According to PBE0-D3(BJ)/SMD//B3LYP-D4, neutral Al–As bond hydrolysis in Al(OH)2(H2O)–AsH2 (AlAs cluster model) in water (microsolvated by 3 additional waters, hydrolysis in pure water) (remark: this method missed its lab check; includes the metal's uptake of water; the metal may hold too few waters) has a ΔG_RC relative to isolated reactants (T = 25 °C) of -21.7 kJ/mol, a Gibbs energy of the first transition state relative to the separated reactants, Al-As breaks, 25 °C of 20.3 kJ/mol, a relative Gibbs energy of the intermediate with respect to the separated reactants, with the bond broken and no new group other than water on the metal, at 25 °C of 6.0 kJ/mol and a G(product complex) − G(separated reactants) at 25 °C of -78.2 kJ/mol. According to ωB97M-V/SMD//B3LYP-D4, neutral Si–N bond hydrolysis in Si(CH3)2(NH2)–NHSiH3 (SiCN cluster model) in water (microsolvated by 3 additional waters, in pure water, associative channel) (remark: this method missed its lab check) has a ΔG_RC relative to isolated reactants (T = 25 °C) of 17.5 kJ/mol, a ΔG(separated reactants → intermediate adduct) at 25 °C of 6.1 kJ/mol, a free energy at 25 °C of the transition state TS2 for Si–N cleavage with 2-fold H transfer relative to the reactants at infinite separation of 49.9 kJ/mol and a G(product complex) − G(separated reactants) at 25 °C of -15.8 kJ/mol.